DFT results

Formula & System & Theory & Remark & Result \\
\hline
process TaF$_5$(CO)(g) + e⁻ → TaF$_4$(CO)(g) + F⁺(g) + 2e⁻ & - & PBE0-D3(BJ)//ωB97X-D3(BJ) & not checked against measurements & thermochemical reaction threshold ΔE(0 K) 23.09 eV \\
a-InGaZnO$_4$ (cooling rate 270 K/ps) & In atom (with a share of the trapped electrons; neighbours O at 2.06, 2.42 and 2.43 Å; nearest metal Zn at 3.14 Å; 2.84 Å from the defect) at interstitial H (charge -1; as a hydroxyl; nearest metals In at 2.6 Å, In at 2.7 Å, Ga at 2.8 Å, In at 2.8 Å and In at 3.0 Å) & HSE06 on r²SCAN geometries & such values missed their lab check, which had only other elements; a learned potential made the glass; metals trap two of the electrons, and in HSE06 such forms are almost never as stable as charge +1; includes a lasting rearrangement of the glass & indium-115 quadrupolar coupling C_Q -572 MHz; electric field gradient asymmetry parameter 0.17 \\
non-crystalline Si$_3$N$_4$ with 4.3 surface NH$_2$ and 4.3 surface NH per square nanometer & tris(dimethylamino)(methyl)silane adsorbed, 1.16 nm² surface unit cell & ωB97M-V//r²SCAN+rVV10 & not checked against measurements; one patch of a glass that a learned potential made; the slab has a lower form & molecular ΔE$_{ads}$ (negative for binding) -0.88 eV \\
zeta-Nb$_2$O$_5$ & Ga incorporated on the Nb sublattice, μ$_i$ = μ$_i$(pure element) for every species & r²SCAN with HSE06 band edges & not checked against measurements & midgap formation energy 5.78 eV; lowest-formation-energy charge state at midgap -2 e \\
reaction of [TiO(H$_2$O)$_5$]²⁺ with C$_6$H$_8$O$_7$ in water to give [Ti(C$_6$H$_7$O$_7$)(OH)(H$_2$O)$_3$]²⁺ and 2 H$_2$O & ligand, in any protonation state: citrate & ωB97M-V/SMD//B3LYP-D4 with 12 explicit outer waters & not checked against measurements, and ωB97M-V/SMD's mean absolute error on binding constants is 1.8 log units & log10(K$_{eq}$) at T = 25 °C 1.2; standard Gibbs free energy change for the reaction at 25 °C -7.0 kJ/mol \\
polar orthorhombic (Pca21) Hf0.5Zr0.5O2 with Y on 6.25% of the cation sites and F on 3.12% of the anion sites & stress-free, one quasi-random Hf15Zr15Y2O62F2 cell, uniform polarization reversal with oxygen crossing the cation planes, through Pbcm & r²SCAN+rVV10 & this method missed its lab check; real films switch at far lower fields & E$_c$,int from the path's maximum slope, forward direction 15.1 MV/cm; intrinsic coercive field from the maximum slope of the switching path, backward 15.1 MV/cm \\
the gas-phase dissociative ionization e⁻ + Lu(OH) → Lu⁺ + OH + 2 e⁻ & - & PBE0-D3(BJ)//ωB97X-D3(BJ) & not checked against measurements & thermochemical reaction threshold ΔE(0 K) 11.39 eV \\
a-In–Ga–Zn–O with cation ratio In:Ga:Zn = 2:3:1 & O atom (bonded to 2 In, 1 Ga and 1 Zn; 2.92 Å from the defect) at interstitial H (charge -1; as a hydroxyl; nearest metals Zn at 2.4 Å, In at 2.5 Å, In at 2.5 Å, In at 2.6 Å and In at 2.9 Å) & HSE06 on r²SCAN geometries & such values missed their lab check; a learned potential made the glass; metals trap two of the electrons, and in HSE06 such forms are almost never as stable as charge +1; includes a lasting rearrangement of the glass & ¹⁷O NMR quadrupolar coupling parameter C_Q 1.88 MHz \\
amorphous In-Zn oxide (In:Zn = 5:1) & Zn atom (bonded to 3 O; to 4 O without the defect; 1.71 Å from the defect) at an O vacancy (charge 0; the missing O was bonded to 1 In and 2 Zn; nearest metals In at 1.7 Å, Zn at 1.7 Å, Zn at 2.6 Å, In at 3.5 Å and In at 3.6 Å) & r2SCAN & such values missed their lab check; a learned potential made the glass & ⁶⁷Zn quadrupole coupling constant (C_Q) 17.7 MHz; electric field gradient asymmetry parameter 0.49 \\
amorphous Ga2O3 & O vacancy (charge +1; the missing O was bonded to 3 Ga; nearest metals Ga at 1.9 Å, Ga at 2.4 Å, Ga at 3.0 Å, Ga at 3.2 Å and Ga at 3.7 Å) & HSE06 on r²SCAN geometries & not checked against measurements; a learned potential made the glass; this form is never the stable one in HSE06 & standard deviation of the full EPR spectrum due to In, Ga and H hyperfine splittings 159.9 mT; standard deviation of the complete electron paramagnetic resonance line shape from hyperfine coupling to all indium, gallium and hydrogen nuclei but the single largest contributor 3.9 mT; spin participation number divided by the number of atoms in the cell (N ≈ 180) 0.017 \\
gas-phase dissociation BH2(NMe3) → BH(NMe3) + H & - & ωB97M-V//ωB97X-D3(BJ) & not checked against measurements; a ground state's spin is unsure & dissociation energy at 0 K 4.06 eV \\
amorphous In-Ga-Zn oxide (In:Ga:Zn = 3:1:1) & O atom (bonded to 2 In and 1 Zn; 3.22 Å from the defect) at an O vacancy holding two H (charge 0; as two H on metals; the missing O was bonded to 3 In; nearest metals In at 2.0 Å, In at 2.2 Å, In at 2.5 Å, Zn at 2.6 Å and In at 3.6 Å) & HSE06 on r²SCAN geometries & such values missed their lab check; a learned potential made the glass & ¹⁷O NMR quadrupolar coupling parameter C_Q -5.05 MHz \\
Si & pair made of Fe in an interstitial position and substitutional Zn, charge 0, spin 2, about Cs symmetry, nucleus: Si with 3 Si at 2.34 to 2.35 Å, 1 Zn at 2.43 Å and 1 Fe at 2.74 Å, 2.74 Å from the atom with the most spin & r²SCAN on HSE06 geometries & the isotropic part lacks core polarization & isotropic ²⁹Si hyperfine parameter A$_{iso}$ -16.4 MHz; ²⁹Si dipolar hyperfine coupling T (A∥ = a$_{iso}$ + 2T) -1.93 MHz \\
t-Hf$_{0.5}$Zr$_{0.5}$O$_2$:Sr (P42/nmc) with 3.12% Sr on the cation sublattice and 1.56% charge-compensating V_O on the O sublattice & in-plane lattice fixed to the polar phase's (111) plane at +3% biaxial strain, most stable orientation of this phase, one Zr$_{16}$Hf$_{15}$SrO$_{63}$ special quasirandom structure & r2SCAN & not checked against measurements; the tetragonal cell is distorted, and is tetragonal only on average & shortest pseudocubic lattice parameter 5.136 Å; intermediate axis length of the pseudocubic unit cell 5.176 Å; max(a$_{pc}$, b$_{pc}$, c$_{pc}$) 5.253 Å \\
Si–Ge bond oxidation in Si(OH)$_3$-GeH$_3$ (SiGe cluster model) by aqueous H$_2$O$_2$ & multistep oxidation in 1 M etchant with 3 extra explicit solvent waters & PBE0-D3(BJ)/SMD//B3LYP-D4 & this method missed its lab check & free energy of the pre-reaction complex with respect to the isolated reactants at 25 °C 17.9 kJ/mol; G(adduct intermediate) − G(separated reactants) at 25 °C 68.4 kJ/mol; Gibbs energy of the second transition state relative to the separated reactants (Ge-O forms, Si-Ge breaks, O-O breaks and 2 H transfers, 25 °C) 78.5 kJ/mol; ΔG of the product complex vs. separated reactants (25 °C) -439.4 kJ/mol \\
amorphous HfO2 on amorphous InGaZnO4 & Zn atom (bonded to 4 O at 1.93 to 2.16 Å; 2.2 Å from the defect's centre; 6.8 Å into the amorphous InGaZnO4 from the interface) at an O vacancy (charge 0; 6.5 Å into the amorphous InGaZnO4 from the interface) in a stack & PBEsol ΔSCF on HSE06 geometries & atoms' shifts narrowly missed their lab check; one small model of the interface & ΔBE(Zn 2p) vs. the interior mean of defect-free amorphous InGaZnO$_4$ 0.38 eV; initial-state component of the Zn 2p binding-energy shift, referenced to the average peak position inside the pristine a-InGaZnO$_4$ 0.68 eV; final-state shift ΔE$_{FS}$(Zn 2p) vs. the mean line inside a-InGaZnO$_4$ without the defect -0.30 eV \\